DFT results

1. hafnon (HfSiO4), Ge substitutional on Hf (Ge_Hf): DD-RSH-CAM distance from the Ge atom to its nearest neighbour, O (charge +2) 1.85 Å, displacement of the Ge atom from the lattice site (charge +2) 0.50 Å, distance from the Ge atom to its nearest neighbour, O (charge 0) 1.91 Å, displacement of the Ge atom from the lattice site (charge 0) 0.35 Å, distance from the Ge atom to its nearest neighbour, O (charge -2) 2.23 Å, displacement of the Ge atom from the lattice site (charge -2) 0.01 Å